Calculated properties

| Crystal | System | Theory | Remark | Result |
|---|---|---|---|---|
| vapor-phase oxidative addition of HBr at the metal center of Ru(dmbd)(CO)<sub>2</sub> leading to RuH(dmbd)Br(CO)<sub>2</sub> | dmbd: 2,3-dimethylbutadiene | ωB97M-V//ωB97X-D3(BJ) | this method missed its lab check on transition metals' reaction enthalpies; the path may end in a higher isomer of the product | Δ<sub>r</sub>H(298 K) -115.5 kJ/mol; reaction Gibbs energy Δ<sub>r</sub>G at 100 °C and 1 bar -57.3 kJ/mol; reaction Gibbs energy Δ<sub>r</sub>G at 200 °C and 1 bar -41.7 kJ/mol; reaction Gibbs energy Δ<sub>r</sub>G at 300 °C and 1 bar -26.2 kJ/mol; reaction Gibbs energy Δ<sub>r</sub>G at 400 °C and 1 bar -10.9 kJ/mol |
| gas-phase reaction WOFI<sub>3</sub> + HI → WOI<sub>4</sub> + HF | - | CCSD(T)//ωB97X-D3(BJ) | the same calculation in ωB97M-V missed its lab check on transition metals' reaction enthalpies | Δ<sub>r</sub>H(298 K) 10.5 kJ/mol |